Task: estimate the MS2 result for GaBP2 (space group P-4m2, tetragonal).
Answer: mean atomic volume 16 Å3/atom